Ir(CH₂CHCH₂)* → Ir* + CH₂CHCH₂* on the Ir(100) surface | optB88-vdW//rev-vdW-DF2 (remark: this method puts whole depositions too far uphill) | energy change of the surface reaction, each species adsorbed on its own: -0.04 eV
the reaction Ta(NH2)I4* → TaI4* + NH2* on N-terminated ε-TaN(10-11) | harmonic transition-state theory on rev-vdW-DF2 (remark: this method missed its lab check on barriers; the barrier may be far too high, as the path may not begin at the reactant's lowest pose; only an estimate, as no saddle converged) | log10 kf(200 °C) in s⁻¹: 2.4 | log10 kf(300 °C) in s⁻¹: 4.3 | log10 kf(400 °C) in s⁻¹: 5.6 | common logarithm of the rate constant of the back reaction in s⁻¹ per site, at 300 °C and unit coverages: -0.4
reconstructed, unterminated β-Si₃N₄(0001) slab, one impact of a neutral 25 eV O atom, impacting along the normal, with in-plane distances of 1.78 Å from N (0.8 Å below the surface top) and 0.46 Å from Si (1.9 Å below the surface top), at 0 K | r2SCAN molecular dynamics (remark: one trajectory, not a mean) | final kinetic energy Ek of the atoms left behind after a 225 fs simulation: 6.16 eV | net potential energy gained by the end of the 225 fs simulation: 5.22 eV | dissipated energy E_diss from damping that mimics the surrounding solid (end of run, 225 fs): 13.70 eV
am-InGaZnO₄, O atom (bonded to 2 In and 2 Zn; 3.50 Å from the defect) at an O vacancy (charge +2; the missing O was bonded to 1 In, 1 Ga and 2 Zn; nearest metals Zn at 1.9 Å, Ga at 2.0 Å, Zn at 2.4 Å, In at 2.5 Å and Ga at 3.2 Å) | r2SCAN meta-GGA (remark: such values missed their lab check; a learned potential made the glass) | oxygen-17 quadrupolar coupling C_Q: 4.02 MHz | electric field gradient asymmetry parameter: 0.09
reactant complex of the gas-phase ligand exchange Rh(MeCp)(chd) + Al(CH3)3 → Rh(CH3)(chd) + Al(MeCp)(CH3)2, singlet; chd: 1,3-cyclohexadiene | PBE0-D3(BJ)//ωB97X-D3(BJ) (remark: not checked against measurements) | H(298 K) − ΣH(free reactants, 298 K): -26.7 kJ/mol
HNMe2 adsorbed on hydroxylated monoclinic ZrO2(-111), with 2.3 terminal OH, 2.3 bridging OH and 2.3 H2O per nm², intact molecule, surface coverage 0.75 nm^-2 | r2SCAN+rVV10 | net Bader charge of the adsorbate: 0.07 e | adsorption-induced change in vacuum level, ΔE_vac: -0.47 eV
wurtzite AlN (P63mc), Mg on Al's site next to Ti on Al's site, charge +1, spin 1/2, about Cs symmetry, nucleus: Ti with 4 N at 1.88 to 1.93 Å, part of the defect, 4.99 Å from the atom with the most spin | HSE06 hybrid DFT (remark: transition-metal guests' couplings missed their lab check) | A_iso(⁴⁷Ti): -0.74 MHz | ⁴⁷Ti anisotropic hyperfine coupling b (A∥ = a + 2b): -0.12 MHz
regular Si-O bond in the near-interface region of SiO₂ on the polar surfaces of the 4H polytype of SiC (model 3), 0.2 Å into the amorphous SiO2 from interface 1, the Si face, (0001), of 4H-SiC against SiO2, total charge 0, reaction: Si-O + NH3 → Si-NH2 + H-O | HSE06 hybrid DFT (remark: one path at one site in one model; the bonds that change differ from those named; not checked against measurements) | Ea,fwd: 2.08 eV | energy of the transition state relative to the final state: 1.07 eV | reaction energy: 1.00 eV
gallium zinc oxide (amorphous, 1 Ga per 5 Zn), O atom (bonded to 1 Ga and 2 Zn; 3.21 Å from the defect) at interstitial H (charge -1; as a hydroxyl; nearest metals Ga at 2.2 Å, Ga at 2.5 Å, Zn at 2.6 Å, Zn at 2.6 Å and Zn at 2.9 Å) | r2SCAN meta-GGA (remark: not checked against measurements; a learned potential made the glass; it may ionize in a larger cell; metals trap two of the electrons, and in HSE06 such forms are almost never as stable as charge +1; without the cell's charged background, about 0.2 eV higher per unit of positive charge; with the core hole its sign may differ) | initial-state O 1s core-level binding energy shift relative to the O average in the defect-free film: -0.45 eV | O 1s binding energy shift without final-state effects, relative to the same atom in the absence of the defect: -0.20 eV
an N vacancy near the interface of SiO2 on GaN(1-100), 6.2 Å into the GaN from interface 1, at a site bonded to 4 Ga | HISS (remark: one site in one model; shallow levels aren't counted) | stable charge state q at EF = EV (GaN): 3 e | favored charge state under n-type-limit conditions, EF = EC of GaN: -1 e
HfO2 on Si(001), O atom (bonded to 3 Hf at 1.95 to 2.78 Å; 2.6 Å from the defect's centre; 7.2 Å into the amorphous HfO2 from the interface) at an O vacancy (charge +2; 5.3 Å into the amorphous HfO2 from the interface) in a stack | HSE06 hybrid DFT (remark: one small model of the interface; includes a wider rearrangement of the stack; atoms move off their sites; the defect has rebonded away from its first site) | q_O (IAO, ground state): -0.72 e
indium gallium oxide (amorphous, 2 In per 1 Ga), O atom (bonded to 3 In and 1 Ga; 3.46 Å from the defect) at interstitial H (charge +1; as a hydroxyl; nearest metals Ga at 2.4 Å, Ga at 2.4 Å, Ga at 2.4 Å, In at 2.8 Å and In at 2.9 Å) | r2SCAN meta-GGA (remark: not checked against measurements; a learned potential made the glass; without the cell's charged background, about 0.2 eV higher per unit of positive charge; with the core hole its sign may differ) | initial-state O 1s core-level binding energy shift relative to the O average in the defect-free film: 0.09 eV | O 1s binding energy shift without final-state effects, relative to the same atom in the absence of the defect: 0.40 eV
wurtzite ZnO with Cd on 8.33% of the cation sites, (0001) film at +2% biaxial strain, one quasi-random Zn44Cd4O48 cell, uniform polarization reversal through the layered hexagonal structure | r2SCAN meta-GGA (remark: the same calculation in r2SCAN+rVV10 missed its lab check; real films switch at far lower fields) | forward-switching intrinsic Ec, from the steepest gradient of the energy–polarization path: 18.8 MV/cm | backward-switching intrinsic Ec, from the steepest gradient of the energy–polarization path: 18.7 MV/cm
amorphous In-Ga-Zn-O (In:Ga:Zn = 1:4:1), Ga atom (bonded to 5 O at 1.83 to 2.17 Å) (the lower in coupling of 2 such), no defects, quench #7 | HSE06 on r2SCAN geometries (remark: such values missed their lab check; a learned potential made the glass) | ⁷¹Ga NMR quadrupolar coupling parameter C_Q: 18.5 MHz
HfO₂:Sc (Pca2₁, 6.25% cation-site substitution, 1.56% of O sites vacant for charge balance), polar-phase (001) in-plane lattice, ε∥ = -1%, this phase in its lowest-energy epitaxial orientation, single quasirandom Hf₃₀Sc₂O₆₃ supercell | r2SCAN+rVV10 (remark: not checked against measurements) | computed band gap Eg (counting any defect levels): 3.88 eV
an extra Ir atom in borosilicate glass with four B to 15 Si, charge +2, Fermi level at mid-gap, mean over cells' lowest sites | r2SCAN meta-GGA (remark: not checked against measurements; the glass is a bond-switching model) | solution energy referenced to bulk Ir: 8.01 eV | solution energy relative to a free Ir atom: 0.90 eV
β-Ga₂O₃, C_O–C_O pair, charge +1, spin 1/2, on the O site with 3 Ga at a mean 1.91 Å and the O site with 3 Ga at a mean 1.91 Å, about Ci symmetry, nucleus: Ga with 5 O at 1.94 to 2.11 Å and 1 C at 2.13 Å, 2.13 Å from the atom with the most spin, mean of 2 alike | DD-PBE0 on HSE06 geometries (remark: the isotropic part lacks core polarization) | ⁶⁹Ga isotropic hyperfine coupling: 594 MHz | ⁶⁹Ga anisotropic hyperfine parameter b (A∥ = a + 2b): 25.7 MHz
amorphous HfO₂ film on amorphous InGa₃Zn₂O₈, O atom (bonded to 1 Zn at 1.97 Å and 3 Hf at 2.00 to 2.58 Å; 3.6 Å from the defect's centre; 1.6 Å into the amorphous HfO2 from the interface) at an O vacancy (charge +2; 1.1 Å into the amorphous HfO2 from the interface) in a stack | PBEsol ΔSCF on HSE06 geometries (remark: atoms' shifts narrowly missed their lab check; one small model of the interface; includes a wider rearrangement of the stack) | O 1s core-level shift with respect to the mean binding energy in the interior of a-HfO₂ without the defect: 0.55 eV | initial-state (IS) core-level shift ΔEIS of O 1s, with the mean binding energy inside the defect-free amorphous HfO₂ taken as zero: 0.60 eV | O 1s binding energy shift arising from final-state effects, relative to the average line inside the amorphous HfO₂ in the absence of the defect: -0.05 eV
initially bare GaN(10-10), after replacing 2.0 N per nm² by 3 F each, reaction N(surface) + 3/2 F2(g) → 3 F(surface) + 1/2 N2(g), 0.99 nm² cell | r2SCAN+rVV10 (remark: not checked against measurements) | cumulative average reaction energy up to this coverage, starting from zero: -11.42 eV
oxygen vacancy with 2 incorporated hydrogen atoms near the interface of amorphous ZrO₂ on amorphous SiO₂, at a depth of 1.2 Å in amorphous ZrO₂ from interface 1 | HSE06 hybrid DFT (remark: one site in one model; the passivant doesn't stay bonded at the defect) | net spin magnetic moment in charge state +3: 1 μ_B | peak single-atom spin from Hirshfeld population analysis, on Zr, in the +3 charge state: 0.38 μ_B
clean α-Al₂O₃(0001) surface, C atom (bonded to 3 H and N; one of 6 alike) of intact adsorbed Al(NMe2)3, adsorbed at a surface density of 0.73 × 10¹⁴ per cm² | r2SCAN on r2SCAN+rVV10 geometries (remark: partly dissociated, with a bond stretched by over 18%) | net Bader charge of the carbon atom in the ground state: 0.35 e | Bader atomic charge q(C) in the core-hole final state, hole charge counted: -0.78 e | Bader electrons gained by the adsorbate upon core-hole creation (overestimates the charge transfer): 0.11 | full span of initial-state C 1s XPS shifts within the set of like atoms (highest − lowest): 0.22 eV
the aqueous cleavage of the V-O bond of VO(OH)2-OVO(OH)2 (a cluster model of V2O5) by HF with H3O⁺, 3 further explicit waters, etchant at 1 mol/L, its parts already together, a path on which the metal first binds the new group | PBE0-D3(BJ)/SMD//B3LYP-D4 (remark: this method missed its lab check; includes the metal's uptake of water; the metal may hold too few waters; forms with a further bridge, which can be much lower, were left out) | free energy at 25 °C of the intermediate with the bond unbroken and a new non-aqua ligand on the metal centre, relative to the isolated reactants: -0.4 kJ/mol
Sc–N bond cleavage in ScCl₂(H₂O)-NHSc(OH)₂(H₂O) (a cluster model of ScN) by OH⁻ in aqueous solution, 3 additional explicit water molecules, 1 M etchant, hydrolysis | ωB97M-V/SMD//B3LYP-D4 (remark: this method missed its lab check; includes the metal's uptake of water; the metal may hold too few waters; forms with a further bridge, which can be much lower, were left out) | electronic complexation energy (reactant complex minus separated reactants): -219.4 kJ/mol | electronic energy of the transition state relative to the separated reactants (Sc-N breaks and H transfer): -153.9 kJ/mol | relative electronic energy of the product complex (separated reactants set to zero): -265.0 kJ/mol
clean W(110) surface, C atom (bonded to 2 C and F, and to W of the surface; one of 2 alike) of intact adsorbed hexafluorobutadiene, adsorbed at a surface density of 0.88 × 10¹⁴ per cm² | r2SCAN+rVV10 (remark: at best metastable, as a reacted form is lower) | length of the shortest carbon–carbon bond: 1.42 Å | upper end of the C–C bond-length range: 1.51 Å | C-F bond distance: 1.44 Å | adsorbate–surface C–W bond length: 2.21 Å | vertical offset Δz from the highest non-H atom of the pre-adsorption surface: 2.0 Å